Relaxed structures from a DFT study of these cases:
- a C vacancy with added H near the interface of SiO2 on the polar faces of 4H-SiC
- a C vacancy near the interface of SiO2 on the polar faces of 4H-SiC

They can include metastable forms and reference structures, such as a clean host or a free molecule. Learned potentials proposed many of the starting structures, and made any amorphous part.

A periodic cell (C90H9O63Si120, charge -1), relaxed in r2SCAN:
282
Lattice="11.0972 0 0 -0.4268 11.089 0 -0.8096 0.6209 25.9901" pbc="T T T"
C 4.071 4.639 0.496
C 4.941 1.64 0.636
C 3.18 7.629 0.616
C 10.863 0.113 0.75
C 7.973 1.044 0.721
C 1.897 2.385 0.747
C 0.982 5.305 0.717
C 6.168 6.868 0.685
C 8.287 9.031 0.688
C 2.328 10.564 0.746
C 10.026 3.055 0.771
C 7.045 3.895 0.759
C 9.194 6.072 0.799
C 0.194 8.293 0.79
C 5.313 9.821 0.77
Si 3.635 2.902 1.229
Si 2.764 5.857 1.165
Si 6.608 2.179 1.334
Si 5.75 5.135 1.283
Si 7.865 7.326 1.342
Si 4.888 8.091 1.323
Si 1.905 8.823 1.336
Si 7.044 10.325 1.261
Si 1.471 0.665 1.373
Si 0.618 3.582 1.375
Si 8.75 4.324 1.375
Si -0.214 6.589 1.426
Si 9.995 9.503 1.369
Si 4.043 11.047 1.354
Si 9.646 1.367 1.482
C 3.632 2.903 3.15
C 2.762 5.848 3.113
C 1.483 0.672 3.25
C 6.61 2.156 3.216
C 0.633 3.612 3.25
C 8.752 4.366 3.241
C 5.742 5.119 3.177
C 7.888 7.325 3.221
C 4.89 8.078 3.203
C 1.917 8.811 3.22
C 10.013 9.525 3.248
C 7.047 10.316 3.176
C 4.046 11.041 3.228
C 9.621 1.389 3.311
C -0.209 6.577 3.276
Si 6.183 0.433 3.849
Si 5.323 3.394 3.828
Si 2.355 4.13 3.818
Si 7.452 5.6 3.843
Si 4.46 6.348 3.814
Si 1.509 7.078 3.845
Si 6.602 8.576 3.829
Si 3.199 1.184 3.856
Si 0.226 1.899 3.916
Si 8.322 2.64 3.866
Si 10.463 4.848 3.883
Si 9.594 7.809 3.883
Si 3.618 9.312 3.86
Si 0.632 10.032 3.877
Si 8.738 10.755 3.891
C 6.184 0.424 5.733
C 8.333 2.643 5.728
C 5.332 3.391 5.716
C 2.362 4.129 5.725
C 7.458 5.602 5.73
C 4.463 6.352 5.713
C 1.505 7.08 5.737
C 6.599 8.57 5.726
C 3.618 9.312 5.748
C 3.201 1.181 5.755
C 0.22 1.9 5.788
C 10.467 4.855 5.758
C 9.597 7.813 5.762
C 0.634 10.037 5.77
C 8.734 10.76 5.77
Si 6.621 2.154 6.332
Si 5.74 5.12 6.347
Si 1.502 0.676 6.413
Si 9.594 1.403 6.38
Si 3.643 2.898 6.394
Si 0.664 3.63 6.386
Si 8.751 4.367 6.357
Si 2.774 5.849 6.379
Si -0.202 6.584 6.37
Si 7.875 7.334 6.36
Si 4.891 8.074 6.369
Si 1.92 8.805 6.389
Si 10.021 9.54 6.4
Si 7.021 10.285 6.392
Si 4.053 11.038 6.398
C 6.656 2.163 8.162
C 8.76 4.372 8.227
C 5.734 5.129 8.22
C -0.202 6.588 8.243
C 7.869 7.344 8.233
C 1.501 0.677 8.303
C 9.594 1.397 8.25
C 3.659 2.897 8.286
C 0.676 3.623 8.266
C 2.766 5.849 8.272
C 4.887 8.07 8.264
C 1.913 8.804 8.277
C 10.017 9.545 8.281
C 7.011 10.289 8.279
C 4.052 11.031 8.284
Si 10.06 3.109 8.849
Si 7.014 3.881 8.798
Si 9.17 6.122 8.825
Si 7.873 0.939 8.904
Si 1.975 2.403 8.949
Si 4.045 4.619 8.924
Si 1.063 5.347 8.914
Si 6.167 6.84 8.886
Si 3.187 7.57 8.921
Si 0.2 8.306 8.905
Si 8.294 9.062 8.904
Si 5.299 9.794 8.929
Si 2.351 10.528 8.927
Si -0.653 11.279 8.915
Si 5.018 1.679 8.954
C 6.97 3.894 10.638
C 10.064 3.093 10.71
C 9.144 6.119 10.673
C 7.767 0.964 10.803
C 4.023 4.686 10.82
C 1.041 5.338 10.825
C 6.159 6.846 10.784
C 3.165 7.575 10.831
C 0.156 8.278 10.796
C 8.272 9.068 10.798
C 5.278 9.762 10.84
C 2.26 10.468 10.817
C -0.692 11.294 10.807
C 2.027 2.397 10.858
Si 8.714 4.345 11.09
Si 6.262 2.271 11.296
Si 1.473 0.683 11.427
H 4.465 1.171 11.42
Si 9.512 1.44 11.444
Si 5.761 5.111 11.383
Si -0.284 6.545 11.404
Si 7.868 7.312 11.388
Si 1.845 8.766 11.436
Si 9.991 9.553 11.401
Si 6.979 10.315 11.436
Si 0.643 3.603 11.466
Si 2.741 5.854 11.467
Si 4.881 8.04 11.475
Si 3.773 2.987 11.624
Si 3.915 10.804 11.599
C 8.699 4.321 12.814
C 1.452 0.668 13.288
C 5.787 5.069 13.276
C -0.32 6.513 13.31
C 7.874 7.264 13.288
C 1.838 8.77 13.32
C 9.987 9.552 13.274
C 6.986 10.272 13.331
C 9.544 1.443 13.422
C 6.541 2.146 13.362
C 0.538 3.612 13.419
C 2.748 5.848 13.381
C 4.888 8.032 13.425
C 3.965 10.9 13.504
C 3.54 2.939 13.579
Si 8.281 2.847 13.842
Si 7.604 5.423 13.796
Si 10.153 4.764 13.851
Si 4.523 6.277 13.936
Si 1.381 7.049 13.922
Si 9.567 7.804 13.854
Si 0.586 10.033 13.902
Si 8.692 10.773 13.928
Si 6.131 0.416 13.97
Si 3.133 1.137 14.003
Si 0.185 1.863 13.993
Si 5.325 3.394 13.991
Si 6.632 8.518 13.965
Si 2.205 4.187 14.086
Si 3.515 9.167 14.089
C 8.674 4.385 15.137
H 1.222 7.122 15.371
O 9.509 7.942 15.49
O 6.046 0.422 15.598
O 2.918 1.016 15.638
O 5.541 3.631 15.627
O 4.74 6.147 15.575
O 6.958 8.56 15.605
O 0.635 10.197 15.555
O 8.703 10.518 15.568
O 0.381 1.643 15.665
O 1.896 4.504 15.698
O 3.277 8.875 15.7
Si 8.456 9.007 16.132
Si 1.486 0.535 16.237
H 8.649 4.423 16.224
Si 5.153 4.904 16.538
H 10.361 1.745 17.074
Si 2.354 5.109 17.13
Si 6.192 0.74 17.152
O 2.398 6.723 17.179
Si 3.043 8.211 17.164
O 7.416 1.776 17.339
O 3.838 4.53 17.412
O 6.223 5.301 17.685
O 8.721 8.961 17.706
O 4.856 1.454 17.756
O 4.511 8.153 17.831
O 1.184 11.498 17.843
O 6.037 10.4 17.891
O 9.995 1.55 17.951
O 2.068 9.096 18.111
Si 8.582 2.157 18.386
O 1.469 4.548 18.367
O 8.688 3.78 18.526
O 8.925 6.488 18.715
Si 5.547 9.058 18.659
Si 8.366 7.996 18.946
Si 1.456 10.331 18.957
O 6.756 8.068 19.072
Si 4.539 2.207 19.156
O 2.974 2.575 19.317
Si 5.85 5.041 19.276
O 5.463 3.482 19.432
Si 8.674 5.08 19.492
Si 1.863 3.677 19.684
O 0.04 10.027 19.665
O 8.153 1.455 19.784
H 4.798 5.924 19.771
O 4.822 9.54 20.01
O 0.509 2.975 20.237
O 7.202 5.233 20.152
O 2.483 10.682 20.187
O 4.969 1.153 20.298
O 9.025 8.6 20.282
O 9.783 4.868 20.645
Si 4.038 10.764 20.686
Si 10.07 9.7 20.827
O 2.421 4.632 20.902
Si 8.652 1.173 21.285
Si -0.541 3.608 21.312
O 9.239 10.995 21.329
O 9.491 2.488 21.747
O 1.054 6.706 21.75
O -0.242 9.033 22.079
O 7.332 0.933 22.209
Si 1.639 5.252 22.186
O 4.498 10.674 22.239
O 0.384 4.238 22.511
Si 0.197 7.646 22.755
Si 5.611 11.524 23.072
O 9.97 6.801 23.193
O 2.523 5.519 23.516
O 5.223 1.579 23.837
O 1.148 7.928 24.04
O 8.841 4.466 24.089
O 4.106 3.708 24.211
O 9.788 2.041 24.312
O 5.082 5.997 24.297
O 3.943 8.188 24.257
O 6.685 8.252 24.264
O 2.396 10.122 24.324
O 8.711 10.388 24.319
O 6.16 10.653 24.303
O 0.008 11.235 24.321
O 2.624 1.589 24.356
Si 9.599 5.882 24.464
Si 3.681 5.184 24.606
Si 4.074 2.215 24.749
Si 5.328 7.519 24.811
Si 2.45 8.567 24.761
Si 7.323 9.676 24.829
Si 1.506 11.323 24.897
Si 9.644 11.631 24.88
Si 8.813 3.127 25.037
O 7.463 2.142 25.31
O -0.084 5.673 25.275
O 8.558 6.775 25.339
H 1.004 3.017 25.642
H 6.267 4.504 25.655
H -0.635 8.868 25.685
H 4.47 10.454 25.668

A periodic cell (C90H9O63Si120, charge -1), relaxed in r2SCAN:
282
Lattice="11.0972 0 0 -0.4268 11.089 0 -0.8096 0.6209 25.9901" pbc="T T T"
C 4.071 4.633 0.49
C 4.939 1.632 0.628
C 3.181 7.622 0.609
C 10.861 0.104 0.743
C 7.972 1.035 0.714
C 1.894 2.378 0.738
C 0.981 5.297 0.711
C 6.17 6.86 0.678
C 8.288 9.02 0.682
C 2.326 10.556 0.737
C 10.023 3.047 0.765
C 7.044 3.886 0.753
C 9.194 6.063 0.797
C 0.192 8.283 0.784
C 5.314 9.812 0.761
Si 3.633 2.896 1.218
Si 2.763 5.852 1.156
Si 6.608 2.171 1.325
Si 5.75 5.127 1.276
Si 7.865 7.316 1.338
Si 4.889 8.081 1.315
Si 1.904 8.814 1.326
Si 7.045 10.315 1.252
Si 4.043 11.038 1.341
Si 1.468 0.657 1.362
Si 0.613 3.574 1.367
Si 8.748 4.314 1.373
Si -0.215 6.58 1.423
Si 9.994 9.493 1.364
Si 9.644 1.358 1.476
C 3.628 2.897 3.139
C 2.76 5.844 3.104
C 1.478 0.664 3.239
C 6.609 2.147 3.207
C 0.625 3.605 3.241
C 8.748 4.355 3.241
C 5.741 5.11 3.171
C 7.888 7.314 3.218
C 4.891 8.066 3.194
C 1.913 8.802 3.211
C 10.012 9.516 3.243
C 7.049 10.304 3.168
C 4.046 11.03 3.216
C 9.617 1.381 3.307
C -0.211 6.568 3.274
Si 6.186 0.421 3.834
Si 3.195 1.173 3.834
Si 5.322 3.385 3.815
Si 2.344 4.128 3.798
Si 7.45 5.59 3.843
Si 4.459 6.336 3.809
Si 1.506 7.071 3.842
Si 6.603 8.565 3.825
Si 3.617 9.297 3.843
Si 0.223 1.891 3.91
Si 8.318 2.63 3.865
Si 10.455 4.84 3.884
Si 9.593 7.801 3.881
Si 0.631 10.024 3.87
Si 8.739 10.746 3.886
C 6.188 0.408 5.716
C 3.197 1.17 5.73
C 8.325 2.631 5.734
C 5.327 3.379 5.705
C 2.341 4.136 5.696
C 7.454 5.591 5.732
C 4.464 6.337 5.71
C 1.502 7.076 5.737
C 6.602 8.559 5.721
C 3.618 9.288 5.728
C 0.216 1.894 5.784
C 10.453 4.847 5.762
C 9.596 7.806 5.761
C 0.636 10.03 5.764
C 8.738 10.751 5.764
Si 6.618 2.137 6.321
Si 3.61 2.91 6.33
Si 4.052 11.006 6.344
Si 1.5 0.669 6.404
Si 9.592 1.391 6.386
Si 0.651 3.627 6.382
Si 8.737 4.355 6.373
Si 5.74 5.104 6.352
Si 2.77 5.846 6.374
Si -0.206 6.577 6.374
Si 7.876 7.322 6.362
Si 4.897 8.058 6.365
Si 1.921 8.8 6.39
Si 10.025 9.531 6.399
Si 7.029 10.272 6.388
C 6.623 2.126 8.176
C 3.606 2.918 8.197
C 8.734 4.347 8.248
C 5.734 5.105 8.23
C -0.203 6.584 8.248
C 7.875 7.327 8.234
C 4.057 10.996 8.223
C 1.505 0.676 8.294
C 9.586 1.386 8.256
C 0.66 3.625 8.261
C 2.765 5.846 8.268
C 4.899 8.054 8.257
C 1.927 8.809 8.281
C 10.029 9.538 8.278
C 7.029 10.272 8.274
Si 4.898 1.665 8.686
Si 6.982 3.835 8.85
Si 9.169 6.102 8.836
Si 7.871 0.912 8.93
Si 1.95 2.408 8.936
Si 10.05 3.099 8.86
Si 4.04 4.615 8.917
Si 1.062 5.347 8.916
Si 6.177 6.817 8.896
Si 3.2 7.568 8.922
Si 0.217 8.307 8.909
Si 8.314 9.042 8.908
Si 5.33 9.771 8.924
Si 2.373 10.542 8.93
Si -0.644 11.271 8.92
H 4.829 1.814 10.149
C 10.066 3.08 10.718
C 6.91 3.746 10.694
C 9.158 6.083 10.682
C 7.825 0.914 10.827
C 4.025 4.678 10.821
C 1.055 5.344 10.822
C 6.188 6.795 10.792
C 3.2 7.582 10.826
C 0.228 8.306 10.797
C 8.33 9.029 10.801
C 5.359 9.703 10.822
C 2.441 10.592 10.823
C -0.636 11.283 10.811
C 2.01 2.423 10.851
Si 8.685 4.29 11.104
Si 1.537 0.7 11.425
Si 5.773 5.055 11.397
Si -0.255 6.556 11.401
Si 7.894 7.282 11.393
Si 1.949 8.842 11.43
Si 10.041 9.546 11.404
Si 7.043 10.264 11.437
Si 9.551 1.419 11.453
Si 0.642 3.614 11.466
Si 2.756 5.864 11.465
Si 4.919 8.024 11.469
Si 6.245 2.01 11.571
Si 3.747 2.994 11.643
Si 4.232 11.012 11.592
C 8.711 4.314 12.829
C 1.49 0.681 13.288
C 5.803 5.061 13.296
C -0.29 6.526 13.305
C 7.902 7.258 13.293
C 1.882 8.801 13.305
C 10.023 9.553 13.278
C 7.021 10.263 13.338
C 9.575 1.441 13.436
C 0.556 3.622 13.418
C 2.77 5.862 13.379
C 4.918 8.039 13.42
C 6.589 2.144 13.497
C 4.021 10.945 13.51
C 3.549 2.959 13.608
Si 10.179 4.778 13.846
Si 7.624 5.423 13.809
Si 8.328 2.856 13.89
Si 4.543 6.288 13.94
Si 1.415 7.078 13.905
Si 9.595 7.807 13.857
Si 0.623 10.047 13.898
Si 8.726 10.767 13.938
Si 6.17 0.397 14.032
Si 3.169 1.149 14.016
Si 0.218 1.87 13.994
Si 5.338 3.404 14.039
Si 6.66 8.512 13.968
Si 2.217 4.207 14.095
Si 3.554 9.201 14.068
C 8.722 4.402 15.152
H 1.253 7.168 15.353
O 9.535 7.939 15.495
O 4.752 6.169 15.582
O 6.981 8.546 15.61
O 0.662 10.207 15.553
O 8.732 10.508 15.578
O 2.949 1.016 15.651
O 0.413 1.655 15.666
O 5.543 3.653 15.671
O 1.897 4.538 15.704
O 3.311 8.896 15.685
O 5.665 11.414 15.657
Si 8.476 8.996 16.138
Si 1.511 0.543 16.24
H 8.715 4.452 16.238
Si 5.156 4.937 16.564
H 10.387 1.757 17.082
Si 2.354 5.143 17.135
Si 3.069 8.237 17.149
Si 6.221 0.719 17.192
O 2.403 6.757 17.177
O 7.432 1.776 17.344
O 3.837 4.569 17.431
O 6.224 5.331 17.713
O 8.721 8.948 17.715
O 4.876 1.442 17.765
O 4.536 8.168 17.822
O 1.19 11.512 17.849
O 10.013 1.557 17.954
O 6.077 10.408 17.977
O 2.102 9.126 18.103
Si 8.598 2.16 18.389
O 1.471 4.572 18.372
O 8.698 3.782 18.532
O 8.928 6.482 18.728
Si 5.555 9.051 18.694
Si 8.368 7.989 18.96
Si 1.466 10.342 18.957
O 6.76 8.058 19.111
Si 4.549 2.205 19.157
O 2.984 2.585 19.304
Si 5.858 5.043 19.299
O 5.473 3.48 19.43
Si 8.681 5.076 19.504
Si 1.873 3.686 19.677
O 0.05 10.018 19.657
O 8.167 1.456 19.786
H 4.806 5.916 19.813
O 4.795 9.516 20.032
O 0.522 2.979 20.232
O 7.213 5.221 20.174
O 2.476 10.696 20.2
O 4.97 1.15 20.303
O 9.037 8.595 20.291
O 9.793 4.866 20.654
Si 4.033 10.763 20.695
Si 10.083 9.697 20.825
O 2.433 4.633 20.902
Si 8.666 1.17 21.286
Si -0.526 3.604 21.312
O 9.253 10.993 21.328
O 9.507 2.482 21.749
O 1.054 6.701 21.746
O -0.229 9.032 22.079
O 7.344 0.929 22.21
Si 1.647 5.251 22.182
O 4.5 10.678 22.247
O 0.398 4.231 22.512
Si 0.198 7.641 22.75
Si 5.62 11.526 23.071
O 9.968 6.799 23.191
O 2.528 5.526 23.512
O 5.236 1.583 23.837
O 1.148 7.917 24.039
O 8.842 4.458 24.083
O 4.097 3.702 24.202
O 2.629 1.577 24.346
O 9.789 2.034 24.308
O 5.087 5.987 24.293
O 3.944 8.178 24.251
O 6.686 8.245 24.256
O 2.396 10.111 24.316
O 8.714 10.378 24.314
O 6.165 10.649 24.302
O 0.008 11.23 24.314
Si 9.598 5.876 24.459
Si 3.683 5.179 24.599
Si 4.076 2.208 24.741
Si 5.331 7.51 24.803
Si 2.451 8.557 24.753
Si 7.325 9.667 24.823
Si 1.507 11.314 24.887
Si 9.643 11.622 24.873
Si 8.813 3.12 25.031
O 7.465 2.133 25.304
O -0.086 5.665 25.27
O 8.555 6.764 25.337
H 1 3.011 25.633
H 6.269 4.498 25.649
H -0.64 8.855 25.679
H 4.472 10.442 25.659

A periodic cell (C90H9O63Si120, charge -2, net moment 1 μB), relaxed in r2SCAN:
282
Lattice="11.0972 0 0 -0.4268 11.089 0 -0.8096 0.6209 25.9901" pbc="T T T"
C 4.059 4.632 0.492
C 4.93 1.631 0.63
C 3.169 7.621 0.612
C 10.849 0.105 0.746
C 7.96 1.036 0.718
C 1.883 2.377 0.74
C 0.97 5.297 0.714
C 6.157 6.858 0.683
C 8.275 9.021 0.685
C 2.315 10.555 0.74
C 10.011 3.047 0.767
C 7.031 3.885 0.758
C 9.181 6.062 0.798
C 0.18 8.283 0.785
C 5.302 9.811 0.764
Si 3.622 2.893 1.226
Si 2.751 5.85 1.164
Si 6.596 2.17 1.335
Si 5.738 5.125 1.286
Si 7.852 7.316 1.344
Si 4.877 8.081 1.323
Si 1.892 8.813 1.333
Si 7.032 10.315 1.262
Si 4.032 11.037 1.35
Si 1.457 0.657 1.368
Si 0.603 3.574 1.373
Si 8.735 4.314 1.379
Si -0.228 6.58 1.426
Si 9.982 9.493 1.369
Si 9.631 1.359 1.482
C 3.617 2.895 3.142
C 2.748 5.842 3.106
C 1.466 0.663 3.24
C 6.595 2.146 3.213
C 0.614 3.604 3.241
C 8.734 4.353 3.243
C 5.727 5.108 3.176
C 7.874 7.314 3.22
C 4.878 8.065 3.198
C 1.902 8.801 3.212
C 9.999 9.516 3.244
C 7.035 10.305 3.173
C 4.034 11.03 3.22
C 9.603 1.381 3.309
C -0.224 6.568 3.273
Si 6.171 0.423 3.85
Si 3.183 1.172 3.846
Si 5.309 3.382 3.831
Si 2.334 4.125 3.808
Si 4.447 6.336 3.819
Si 1.494 7.069 3.847
Si 6.59 8.565 3.833
Si 0.209 1.891 3.914
Si 8.302 2.628 3.878
Si 10.442 4.84 3.887
Si 7.436 5.589 3.851
Si 9.58 7.8 3.886
Si 3.605 9.298 3.855
Si 0.618 10.023 3.876
Si 8.725 10.746 3.893
C 6.173 0.409 5.728
C 3.184 1.168 5.734
C 8.306 2.627 5.742
C 5.313 3.376 5.717
C 2.332 4.131 5.7
C 7.439 5.59 5.733
C 4.452 6.337 5.715
C 1.489 7.073 5.735
C 6.589 8.559 5.724
C 3.607 9.291 5.734
C 0.202 1.894 5.781
C 10.439 4.847 5.757
C 9.582 7.804 5.76
C 0.622 10.028 5.762
C 8.725 10.751 5.766
Si 1.487 0.668 6.407
Si 9.579 1.392 6.39
Si 6.592 2.133 6.36
Si 3.602 2.898 6.362
Si 0.638 3.627 6.382
Si 8.724 4.353 6.375
Si 5.726 5.101 6.364
Si 2.758 5.84 6.381
Si -0.219 6.575 6.376
Si 7.862 7.321 6.368
Si 4.883 8.061 6.375
Si 1.91 8.797 6.393
Si 10.011 9.53 6.403
Si 7.014 10.274 6.399
Si 4.038 11.017 6.377
C 6.603 2.123 8.21
C 3.595 2.902 8.216
C 8.724 4.35 8.242
C 5.722 5.1 8.237
C -0.217 6.582 8.244
C 7.86 7.325 8.235
C 4.038 11 8.242
C 1.488 0.673 8.284
C 9.58 1.387 8.254
C 0.641 3.628 8.251
C 2.754 5.842 8.27
C 4.888 8.057 8.261
C 1.911 8.801 8.274
C 10.014 9.535 8.277
C 7.016 10.275 8.279
Si 9.157 6.102 8.838
Si 7.87 0.915 8.937
Si 4.889 1.651 8.866
Si 1.924 2.409 8.935
Si 10.035 3.103 8.859
Si 6.98 3.835 8.852
Si 4.023 4.595 8.927
Si 1.05 5.345 8.915
Si 6.16 6.816 8.901
Si 3.189 7.566 8.924
Si 0.204 8.303 8.909
Si 8.297 9.042 8.911
Si 5.309 9.783 8.941
Si 2.353 10.534 8.929
Si -0.652 11.268 8.918
H 4.476 2.084 10.348
C 10.037 3.091 10.713
C 6.936 3.775 10.693
C 9.153 6.093 10.682
C 7.899 0.897 10.832
C 1.895 2.433 10.835
C 4.007 4.63 10.828
C 1.042 5.347 10.819
C 6.166 6.795 10.792
C 3.191 7.576 10.822
C 0.21 8.3 10.793
C 8.312 9.024 10.8
C 5.331 9.751 10.83
C 2.386 10.565 10.806
C -0.64 11.272 10.804
Si 8.684 4.309 11.11
Si 1.516 0.693 11.409
Si 9.583 1.414 11.45
Si 5.749 5.04 11.393
Si -0.263 6.561 11.398
Si 7.878 7.28 11.391
Si 1.932 8.841 11.417
Si 10.028 9.542 11.397
Si 7.029 10.265 11.434
Si 6.418 2.01 11.491
Si 0.6 3.621 11.457
Si 2.756 5.845 11.458
Si 4.906 8.055 11.462
Si 4.155 11.159 11.516
Si 3.643 2.872 11.581
C 8.721 4.325 12.836
C 1.49 0.682 13.277
C 5.804 5.063 13.288
C -0.287 6.533 13.302
C 7.899 7.262 13.292
C 1.884 8.806 13.296
C 10.021 9.555 13.272
C 7.024 10.268 13.337
C 9.589 1.445 13.432
C 0.553 3.629 13.416
C 2.771 5.864 13.371
C 4.918 8.043 13.414
C 6.629 2.151 13.472
C 4.034 10.964 13.474
C 3.552 2.95 13.578
Si 7.626 5.426 13.809
Si 9.594 7.811 13.849
Si 8.342 2.862 13.896
Si 10.185 4.79 13.852
Si 4.543 6.289 13.924
Si 1.42 7.084 13.894
Si 0.624 10.05 13.885
Si 8.729 10.775 13.928
Si 6.172 0.411 14.005
Si 3.181 1.15 13.981
Si 0.226 1.874 13.986
Si 5.342 3.391 13.99
Si 6.658 8.519 13.962
Si 3.565 9.223 14.037
Si 2.229 4.201 14.071
C 8.733 4.421 15.16
H 1.259 7.169 15.344
O 9.535 7.944 15.49
O 0.66 10.206 15.544
O 2.955 1.011 15.627
O 5.532 3.631 15.637
O 4.754 6.162 15.571
O 6.981 8.555 15.609
O 8.734 10.517 15.573
O 5.661 11.44 15.637
O 0.417 1.658 15.665
O 1.91 4.533 15.691
O 3.316 8.913 15.666
Si 8.479 9.005 16.125
Si 1.522 0.543 16.218
H 8.727 4.481 16.246
Si 5.16 4.916 16.53
H 10.385 1.733 17.064
Si 2.368 5.142 17.113
Si 3.074 8.244 17.119
Si 6.215 0.734 17.17
O 2.423 6.757 17.165
O 7.423 1.793 17.344
O 3.848 4.56 17.421
O 6.234 5.304 17.682
O 8.73 8.957 17.705
O 4.87 1.446 17.76
O 4.537 8.183 17.807
O 1.198 11.51 17.833
O 10.01 1.553 17.942
O 6.079 10.423 17.957
O 2.101 9.118 18.089
Si 8.599 2.162 18.378
O 1.484 4.585 18.361
O 8.709 3.782 18.536
O 8.933 6.487 18.721
Si 5.561 9.064 18.669
Si 8.372 7.996 18.942
Si 1.471 10.339 18.936
O 6.764 8.067 19.09
Si 4.544 2.21 19.15
O 2.979 2.589 19.306
Si 5.854 5.043 19.266
O 5.467 3.484 19.432
Si 8.677 5.082 19.496
Si 1.872 3.697 19.665
O 0.058 10.021 19.653
O 8.169 1.458 19.779
H 4.805 5.927 19.767
O 4.814 9.528 20.018
O 0.514 2.997 20.217
O 7.203 5.231 20.152
O 2.483 10.69 20.183
O 4.966 1.158 20.301
O 9.038 8.598 20.278
O 9.778 4.875 20.66
Si 4.038 10.765 20.68
Si 10.085 9.699 20.814
O 2.429 4.639 20.899
Si 8.665 1.171 21.278
Si -0.533 3.611 21.303
O 9.253 10.993 21.321
O 9.509 2.482 21.742
O 1.046 6.701 21.747
O -0.236 9.03 22.073
O 7.342 0.931 22.205
Si 1.642 5.25 22.181
O 4.5 10.677 22.236
O 0.393 4.231 22.507
Si 0.189 7.641 22.751
Si 5.615 11.528 23.065
O 9.958 6.799 23.192
O 2.521 5.522 23.513
O 5.224 1.583 23.828
O 1.138 7.917 24.038
O 8.834 4.457 24.083
O 4.088 3.7 24.205
O 2.622 1.575 24.347
O 9.772 2.031 24.308
O 5.075 5.987 24.295
O 3.932 8.177 24.254
O 6.67 8.248 24.26
O 2.382 10.11 24.317
O 8.703 10.377 24.316
O 6.157 10.653 24.297
O -0.002 11.234 24.316
Si 9.587 5.876 24.461
Si 3.673 5.177 24.606
Si 4.069 2.207 24.744
Si 5.318 7.51 24.811
Si 2.439 8.557 24.76
Si 7.313 9.67 24.828
Si 1.497 11.314 24.893
Si 9.632 11.623 24.878
Si 8.8 3.12 25.036
O 7.449 2.136 25.306
O -0.096 5.668 25.27
O 8.539 6.76 25.336
H 0.991 3.01 25.635
H 6.254 4.496 25.654
H -0.652 8.858 25.68
H 4.461 10.441 25.662
